Computed values

Task: estimate the HSE06 on r2SCAN geometries result for a Ga atom (bonded to 5 O; 3.39 Å from the defect) at interstitial H (charge -1; as a hydroxyl; nearest metals Ga at 2.3 Å, Ga at 2.5 Å, Ga at 2.7 Å, Ga at 2.8 Å and Ga at 3.0 Å) in a-Ga₂O₃ (remark: such values missed their lab check; a learned potential made the glass; metals trap two of the electrons; includes a lasting rearrangement of the glass).
Answer: NQCC C_Q for Ga-71 18.0 MHz

Task: estimate the DFT-r2SCAN result for a Ga atom (bonded to 4 O at 1.83 to 1.86 Å) (the lower in coupling of 2 such) in amorphous Ga-Zn oxide (Ga:Zn = 5:1) (defect-free, quenched sample 6) (remark: such values missed their lab check; a learned potential made the glass).
Answer: NQCC C_Q for Ga-71 -12.5 MHz and electric-field-gradient (EFG) asymmetry η 0.51